Computed values

tetragonal Ru₂WSi (P4/mmm, #123) by PBEsol+DMFT -> largest lasting moment of a d shell in the paramagnet 0.064 μB, largest instantaneous moment of a d shell 1.454 μB, mass enhancement of the quasiparticles 1.075
tetragonal Ru₂CaC₂ (I4/mmm, #139) by PBEsol+DMFT -> largest lasting moment of a d shell in the paramagnet 0.056 μB, largest instantaneous moment of a d shell 1.496 μB, mass enhancement of the quasiparticles 1.079
tetragonal Ti₂LaBaO₅ (P4/mmm, #123), Hf_Ba, 1 of 4 replaced by PBEsol+DMFT -> largest lasting moment of a d shell in the paramagnet 0.293 μB, largest instantaneous moment of a d shell 1.405 μB
trigonal Zn₂Ni₃Mn (P3̄m1, #164) by PBEsol+DMFT -> largest lasting moment of a d shell in the paramagnet 3.453 μB, largest instantaneous moment of a d shell 3.611 μB
rock salt CrN (Fm3̄m, #225) by PBEsol+DMFT (remark: not the ground state) -> largest lasting moment of a d shell in the paramagnet 2.648 μB, largest instantaneous moment of a d shell 2.902 μB
hexagonal GaFe₆Mn (P6̄m2, #187) by PBEsol+DMFT -> largest lasting moment of a d shell in the paramagnet 0.926 μB, largest instantaneous moment of a d shell 2.342 μB, mass enhancement of the quasiparticles 2.308
marcasite-type NiSe₂, (100) surface, slab thickness = 7.3 Å by PBEsol+DMFT -> largest lasting moment of a d shell in the paramagnet 0.343 μB, largest instantaneous moment of a d shell 1.083 μB, mass enhancement of the quasiparticles 1.620
rhombohedral Sn₃TiS₇Se (R3m, #160) by PBEsol+DMFT -> largest lasting moment of a d shell in the paramagnet 0.012 μB, largest instantaneous moment of a d shell 1.389 μB
hexagonal NiFeGe (P6₃/mmc, #194) by PBEsol+DMFT (remark: not the ground state) -> largest lasting moment of a d shell in the paramagnet 1.768 μB, largest instantaneous moment of a d shell 2.305 μB, mass enhancement of the quasiparticles 3.649
MnPt3Al2 (P4/mmm), Ni substituting for Pt (next to 8 Al and 4 Pt), 1 in 12 by PBEsol+DMFT -> largest lasting moment of a d shell in the paramagnet 3.914 μB, largest instantaneous moment of a d shell 4.010 μB
Fe2ZnAl (P4/mmm), neutral Zn-on-Al antisite, 32-atom cell by PBEsol+DMFT -> largest lasting moment of a d shell in the paramagnet 1.849 μB, largest instantaneous moment of a d shell 2.304 μB
CrMnIrSi (F-43m), Ni substituting for Si, 1 in 8 by PBEsol+DMFT -> largest lasting moment of a d shell in the paramagnet 3.386 μB, largest instantaneous moment of a d shell 3.585 μB
tetragonal Cr₄ZnMnS₈ (I4̄m2, #119) by PBEsol+DMFT -> largest lasting moment of a d shell in the paramagnet 4.694 μB, largest instantaneous moment of a d shell 4.729 μB
cubic Ga₄Mn (Im3̄m, #229) by PBEsol+DMFT -> largest lasting moment of a d shell in the paramagnet 0.660 μB, largest instantaneous moment of a d shell 1.986 μB
monoclinic NiY₂F₈ (C2/m, #12), (110) surface, slab thickness = 11.0 Å by PBEsol+DMFT -> largest lasting moment of a d shell in the paramagnet 1.929 μB, largest instantaneous moment of a d shell 1.947 μB
trigonal MnTlSbI₆ (P312, #149), (112̄0) surface, slab thickness = 11.3 Å by PBEsol+DMFT -> largest lasting moment of a d shell in the paramagnet 4.868 μB, largest instantaneous moment of a d shell 4.881 μB
tetragonal PtCo₂Fe (P4/mmm, #123) by PBEsol+DMFT -> largest lasting moment of a d shell in the paramagnet 2.289 μB, largest instantaneous moment of a d shell 2.634 μB
ErMn2Ge2 (I4/mmm), (100) surface, 5.8 Å film by PBEsol+DMFT -> largest lasting moment of a d shell in the paramagnet 2.951 μB, largest instantaneous moment of a d shell 3.232 μB
tetragonal AlCoY₂ (P4/mmm, #123) by PBEsol+DMFT -> largest lasting moment of a d shell in the paramagnet 0.600 μB, largest instantaneous moment of a d shell 1.543 μB
rhombohedral Sn₂VNb₄ (R3̄m, #166), (101̄1) surface, slab thickness = 8.0 Å by PBEsol+DMFT -> largest lasting moment of a d shell in the paramagnet 0.932 μB, largest instantaneous moment of a d shell 2.177 μB, mass enhancement of the quasiparticles 1.387
triclinic V₃Ti₅O₁₆ (P1, #1) by PBEsol+DMFT -> largest lasting moment of a d shell in the paramagnet 0.980 μB, largest instantaneous moment of a d shell 1.564 μB
monoclinic NbAlO₄ (C2/m, #12) by PBEsol+DMFT -> largest lasting moment of a d shell in the paramagnet 0.024 μB, largest instantaneous moment of a d shell 1.371 μB
tetragonal Au₉MnMg₂ (P4/mmm, #123), neutral Nᵢ, 24-atom supercell by PBEsol+DMFT -> largest lasting moment of a d shell in the paramagnet 3.917 μB, largest instantaneous moment of a d shell 3.981 μB
tetragonal Co₄FeCuSe₈ (I4̄m2, #119), neutral V_Se (next to 3 Co and 1 Fe), 28-atom supercell by PBEsol+DMFT (remark: not the ground state) -> largest lasting moment of a d shell in the paramagnet 2.969 μB, largest instantaneous moment of a d shell 3.059 μB
tetragonal AlWMoTa (I4/mmm, #139) by PBEsol+DMFT -> largest lasting moment of a d shell in the paramagnet 0.193 μB, largest instantaneous moment of a d shell 1.774 μB, mass enhancement of the quasiparticles 1.070
tetragonal Cu₄O₃ (I4₁/amd, #141), Be_Cu (4-fold site), x_Be = 12.5% by PBEsol+DMFT -> largest lasting moment of a d shell in the paramagnet 0.870 μB, largest instantaneous moment of a d shell 0.958 μB
tetragonal PtCo₃ (I4/mmm, #139), neutral V_Co (site 3 of 3), 32-atom supercell by PBEsol+DMFT (remark: doubtful: the cell, or its vacuum, may be too small for this result) -> largest lasting moment of a d shell in the paramagnet 1.425 μB, largest instantaneous moment of a d shell 1.826 μB
tetragonal AlMn₂B₂ (P4/mbm, #127), Re_Mn, 1 of 12 replaced by PBEsol+DMFT -> largest lasting moment of a d shell in the paramagnet 0.702 μB, largest instantaneous moment of a d shell 1.922 μB
tetragonal Al₂CoHf (P4/mmm, #123) by PBEsol+DMFT -> largest lasting moment of a d shell in the paramagnet 0.320 μB, largest instantaneous moment of a d shell 1.357 μB
tetragonal Sn₂Nb (I4/mcm, #140), (101) surface, slab thickness = 4.3 Å by PBEsol+DMFT -> largest lasting moment of a d shell in the paramagnet 0.171 μB, largest instantaneous moment of a d shell 1.770 μB, mass enhancement of the quasiparticles 1.106
tetragonal Ni₄Rh (I4/mmm, #139) by PBEsol+DMFT -> largest lasting moment of a d shell in the paramagnet 0.330 μB, largest instantaneous moment of a d shell 1.266 μB, mass enhancement of the quasiparticles 2.032
monoclinic Zn₂Ni₃O₈ (C2/m, #12), S_O (next to 3 Ni), x_S = 12.5% by PBEsol+DMFT -> largest lasting moment of a d shell in the paramagnet 0.954 μB, largest instantaneous moment of a d shell 1.381 μB